Computed values

| compound | symmetry | system | theory | remark | result |
|---|---|---|---|---|---|
| a regular Si-O bond near the interface of SiO2 on Si(001) | - | 0.7 Å into the amorphous SiO2 from interface 1, total charge 0, reaction: among the atoms of Si-O + H2O, a step that breaks O-H and forms Si-O and O-H | HSE06 | one path at one site in one model; a more direct path may be much lower; not checked against measurements | energy of the transition state relative to the neutral site alone and H2O in the gas 1.52 eV |
| In-Ga-Zn oxide (amorphous, 3:1:2 metal atomic ratio) | - | In atom (bonded to 5 O; 2.86 Å from the defect) at interstitial H (charge +1; as a hydroxyl; nearest metals Zn at 2.3 Å, Zn at 2.3 Å, In at 2.6 Å, In at 2.9 Å and In at 3.0 Å) | HSE06 on r2SCAN geometries | such values missed their lab check, which had only other elements; a learned potential made the glass | quadrupole coupling C_Q of ¹¹⁵In -253 MHz |
| reaction MnO(g) → Mn(g) + O(g) | - | - | CCSD(T)//ωB97X-D3(BJ) | not checked against measurements; some of this molecule's thresholds have a large triples correction | bond dissociation energy at 0 K 3.70 eV |
| m-HfO2 | - | hafnium-site vacancy, charge -1, spin 1/2, about C1 symmetry, nucleus: O with 3 Hf at 2.06 to 2.09 Å, 2.89 Å from the atom with the most spin | DD-PBE0 on HSE06 geometries | the state is in doubt | isotropic ¹⁷O hyperfine coupling a -3.60 MHz; axial ¹⁷O hyperfine coupling b (A∥ = a + 2b) -2.56 MHz; quadrupole coupling eQVzz/h of ¹⁷O 0.74 MHz; net spin on the atom (in its Voronoi cell) 0.013 electrons |
| interstitial O in amorphous In-Ga-Zn oxide (In:Ga:Zn = 3:2:1) | - | at a site where it rests at charge 0 as a peroxide ion, with O bonded to Ga at 1.89 Å, Ga at 2.06 Å, and O bonded to Ga at 2.08 Å, In at 2.15 Å, In at 2.34 Å | HISS | a learned potential made the glass; not checked against measurements, and a related check on crystals missed; a single hole may be bound too weakly; one site in one model | effective correlation energy U -0.62 eV |
| polar orthorhombic HfO2 whose cation sites are 6.25% La and 3.12% Ce, with 1.56% of the O sites vacant to compensate | - | stress-free, one quasi-random Hf29La2CeO63 cell | r2SCAN+rVV10 | - | mean static permittivity (at fixed strain) 22.7; static permittivity along the long axis a (at fixed strain) 20.2; static permittivity along b (at fixed strain) 24.0; static permittivity along the polar axis c (at fixed strain) 24.1 |
| Sc_Al at the 180° (10-10) domain wall in wurtzite AlN | - | the zigzag inversion boundary IDB*, at +4% biaxial strain across the polar axis, charge 0, one defect per 94 Å² of wall, wall moving held flat | r2SCAN+rVV10 | not checked against measurements | barrier for the wall to step through the defect (easier direction) 1.872 eV; barrier for the wall to step through the defect (harder direction) 2.055 eV; highest overall climb for the wall to pass the defect (easier direction) 2.171 eV; highest overall climb for the wall to pass the defect (harder direction) 2.177 eV; barrier for the same area of wall without the defect 2.007 eV |
| zirconium bromide (ZrBr3) | P63/mcm, No. 193 | - | rev-vdW-DF2 | not checked against measurements; has imaginary modes; open d shells are described poorly without a U | harmonic free energy of formation at 200 °C (from solid Zr and Br2 gas at 1 bar) -1.340 eV/atom; harmonic free energy of formation at 300 °C (from solid Zr and Br2 gas at 1 bar) -1.283 eV/atom; harmonic free energy of formation at 400 °C (from solid Zr and Br2 gas at 1 bar) -1.226 eV/atom |
| parallel bilayer of CdI2-type PbCl2 on InSe sliding from AbbA BcA to AbbA CaB stacking | - | sites lettered from the bottom, anions in capitals, strained to a common lattice | optB86b-vdW | not checked against measurements | lattice constant 4.086 Å; change in the electrostatic potential step (vacuum above minus below) -54.8 mV; switchable 2D polarization (half the magnitude of the change in the vertical dipole per area) 0.243 pC/m |
| clean W(110) | - | reaction HfCl4 → HfCl3* + Cl* at a full inhibitor layer of 1,2,4-triazole (bound by triazole → C2H3N3*; 2.7 per nm²), less one molecule per cell,, 1.48 nm² cell | r2SCAN+rVV10 | not checked against measurements; an unconfirmed saddle | transition-state energy (relative to the separated reactants) -3.26 eV; activation barrier (from the adsorbed state) 0.13 eV; shift of the transition-state energy by the inhibitor (inhibited less uninhibited surface, each at its best site) -0.24 eV |
| IrH dissociation step (IrH* → Ir* + H*) on IrSi(011) with Si termination in the b < a < c setting | - | - | r2SCAN+rVV10//rev-vdW-DF2 | the same calculation in rev-vdW-DF2 missed its lab check | activation barrier from the adsorbed reactant 0.87 eV |
| reaction CoOI⁺(g, rearranged) → CoI⁺(g) + O(g) | - | - | ωB97M-V//ωB97X-D3(BJ) | not checked against measurements; unsure, as CCSD(T) disagrees | dissociation energy at 0 K 2.93 eV |